Crystal & Space group & System & Functional & Remark & Result \\
\hline
NiPd4O5 & P4_2/m & temperature: 300 & Boltzmann equation in r²SCAN+U & without scattering by spins & mean lattice thermal conductivity in r2SCAN+U at 300 K 44.2 W/(m K); lattice thermal conductivity in its worst direction at 300 K by the Boltzmann equation in r2SCAN+U 41.27 W/(m K); ratio of the best direction's lattice thermal conductivity to the worst's at 300 K by the Boltzmann equation in r2SCAN+U 1.22 \\
MgSnAs2 & P-4m2 & - & r²SCAN+rVV10 & - & density 4.46 g/cm³; energy above competing phases 20 meV/atom; cohesive energy 3.23 eV/atom \\